Calculated properties

formula	space group	system	method	result	measured
AlGa3P2Sb2	C2	under biaxial strain of -1% in the (100) plane	r2SCAN meta-GGA	length of lattice vector a 12.96 Å; unit-cell edge length b 5.747 Å; length of lattice vector c 5.745 Å; mass density 4.689 g/cm^3; mean nearest-neighbour (NN) spacing 2.439 Å; min. Sb–1NN distance 2.622 Å	-
Ga5N2As2Sb	R3m	+1% biaxial strain in the (0001) plane	r2SCAN meta-GGA	length of lattice vector a 3.790 Å; length of lattice vector c 46.62 Å; mass density 5.568 g/cm^3; mean nearest-neighbour (NN) spacing 2.188 Å; min. As–1NN distance 2.368 Å; longest As bond length in the first coordination shell 2.470 Å	-
CaAg2Zn2	I4/mmm	-	GGA-PBEsol	length of lattice vector a 4.171 Å; length of lattice vector c 11.17 Å; mass density 6.608 g/cm^3; mean nearest-neighbour (NN) spacing 2.655 Å	-
GaAl3P3Sb	Cm	under an applied pressure of 1 GPa	HSE06 hybrid DFT	length of lattice vector a 14.74 Å; unit-cell edge length b 3.967 Å; length of lattice vector c 6.863 Å; mass density 3.414 g/cm^3; mean nearest-neighbour (NN) spacing 2.398 Å; min. Ga–1NN distance 2.419 Å	-
CaInCl3	Cmcm	-	r2SCAN meta-GGA	length of lattice vector a 4.062 Å; unit-cell edge length b 13.55 Å; length of lattice vector c 10.38 Å; mass density 3.037 g/cm^3; mean nearest-neighbour (NN) spacing 2.803 Å; average bond length from Cl to its 2 closest atoms 2.739 Å	-
HfSiC2	P3m1	uniaxially strained by +1% along [0001]	r2SCAN meta-GGA	length of lattice vector a 3.354 Å; length of lattice vector c 5.392 Å; mass density 7.287 g/cm^3; mean nearest-neighbour (NN) spacing 1.950 Å; min. Hf–1NN distance 2.080 Å; longest Hf bond length in the first coordination shell 2.240 Å	-
YGe2	Fddd	-	r2SCAN meta-GGA	length of lattice vector a 5.610 Å; unit-cell edge length b 5.605 Å; length of lattice vector c 16.55 Å; mass density 5.977 g/cm^3; mean nearest-neighbour (NN) spacing 2.706 Å; average bond length from Ge to its 3 closest atoms 2.540 Å	-
Be2Si2PSb3	C2	-	HSE06 hybrid DFT	length of lattice vector a 12.50 Å; unit-cell edge length b 5.629 Å; length of lattice vector c 5.616 Å; mass density 4.413 g/cm^3; mean nearest-neighbour (NN) spacing 2.306 Å; interaxial angle β in the conventional cell 116.4 deg	-
Ga2AsPSe6Te2	P1	-	GGA-PBEsol	length of lattice vector a 6.391 Å; unit-cell edge length b 6.682 Å; length of lattice vector c 7.832 Å; mass density 5.005 g/cm^3; mean nearest-neighbour (NN) spacing 2.378 Å	-
MoNiAl2	Fm-3m	-	GGA-PBEsol	length of lattice vector a 5.974 Å; mass density 6.499 g/cm^3; mean nearest-neighbour (NN) spacing 2.587 Å; min. Mo–1NN distance 2.587 Å; longest Mo bond length in the first coordination shell 2.587 Å	-
ScGe2	Cmcm	under biaxial strain of +2% in the (001) plane	r2SCAN meta-GGA	length of lattice vector a 3.951 Å; unit-cell edge length b 15.33 Å; length of lattice vector c 3.744 Å; mass density 5.572 g/cm^3; mean nearest-neighbour (NN) spacing 2.689 Å; min. Sc–1NN distance 2.820 Å	-
NaYAs2O7	C2	uniaxially strained by +1% along [100]	r2SCAN meta-GGA	length of lattice vector a 7.194 Å; unit-cell edge length b 9.147 Å; length of lattice vector c 4.948 Å; mass density 3.898 g/cm^3; mean nearest-neighbour (NN) spacing 1.786 Å; longest As bond length in the first coordination shell 1.762 Å	-
BaLaCuO4	I4mm	+3% biaxial strain in the (001) plane	r2SCAN meta-GGA	length of lattice vector a 4.027 Å; length of lattice vector c 12.42 Å; mass density 6.657 g/cm^3; mean nearest-neighbour (NN) spacing 2.135 Å; min. Cu–1NN distance 1.941 Å; strain perpendicular to the (001) plane -3.224 %	-
BaTiP2S8	P-3	under biaxial strain of +3% in the (0001) plane	r2SCAN meta-GGA	length of lattice vector a 6.144 Å; length of lattice vector c 8.485 Å; mass density 3.015 g/cm^3; mean nearest-neighbour (NN) spacing 2.200 Å; min. Ba–1NN distance 3.466 Å; longest Ba bond length in the first coordination shell 3.556 Å	-
SbI3Br2Cl6	P-1	under an applied pressure of 4.5 GPa	r²SCAN+D3(BJ)	length of lattice vector a 6.678 Å; unit-cell edge length b 6.599 Å; length of lattice vector c 7.375 Å; mass density 4.583 g/cm^3; mean nearest-neighbour (NN) spacing 2.455 Å; min. Br–1NN distance 2.484 Å	-
MgCd4Se5	R3m	under biaxial strain of -1.2% in the (0001) plane	HSE06 hybrid DFT	length of lattice vector a 4.268 Å; length of lattice vector c 53.37 Å; mass density 5.141 g/cm^3; mean nearest-neighbour (NN) spacing 2.623 Å; min. Se–1NN distance 2.576 Å; longest Se bond length in the first coordination shell 2.657 Å	-
LiScPtSi	F-43m	-	r2SCAN meta-GGA	length of lattice vector a 6.180 Å; mass density 7.742 g/cm^3; mean nearest-neighbour (NN) spacing 2.676 Å; min. Si–1NN distance 2.676 Å; longest Si bond length in the first coordination shell 2.676 Å	-
B3 MgTe	-	under biaxial strain of -1% in the (111) plane	r2SCAN meta-GGA	length of lattice vector a 6.436 Å; mass density 3.786 g/cm^3; mean nearest-neighbour (NN) spacing 2.784 Å; min. Te–1NN distance 2.784 Å; longest Te bond length in the first coordination shell 2.794 Å; strain perpendicular to the (111) plane 0.755 %	unstrained MgTe (phase not stated): density 3.86 g/cm³; unstrained MgTe (zincblende, F-43m): a = 6.42 Å
GeSi3	R3m	-	r2SCAN meta-GGA	length of lattice vector a 3.885 Å; length of lattice vector c 19.03 Å; mass density 3.143 g/cm^3; mean nearest-neighbour (NN) spacing 2.366 Å	-
MgCdZn4O6	P3m1	-	r2SCAN meta-GGA	length of lattice vector a 3.284 Å; length of lattice vector c 16.03 Å; mass density 5.481 g/cm^3; mean nearest-neighbour (NN) spacing 1.982 Å	-
SrZnBiH	P3m1	-	HSE06 hybrid DFT	length of lattice vector a 4.539 Å; length of lattice vector c 5.084 Å; mass density 6.643 g/cm^3; mean nearest-neighbour (NN) spacing 2.197 Å; average bond length from Bi to its 3 closest atoms 2.733 Å	-
Ta2GaB	Cm	-	r2SCAN meta-GGA	length of lattice vector a 5.480 Å; unit-cell edge length b 3.162 Å; length of lattice vector c 7.103 Å; mass density 12.35 g/cm^3; mean nearest-neighbour (NN) spacing 2.369 Å; average bond length from Ta to its 3 closest atoms 2.219 Å	-
Y3Zn2CdIn6	C2/m	+2% uniaxial strain along [010]	r2SCAN meta-GGA	length of lattice vector a 11.00 Å; unit-cell edge length b 6.520 Å; length of lattice vector c 7.754 Å; mass density 7.161 g/cm^3; mean nearest-neighbour (NN) spacing 3.147 Å; min. Y–1NN distance 3.142 Å	-
BaGeAs	P-6m2	-	r2SCAN meta-GGA	length of lattice vector a 4.588 Å; length of lattice vector c 4.783 Å; mass density 5.425 g/cm^3; mean nearest-neighbour (NN) spacing 2.956 Å	-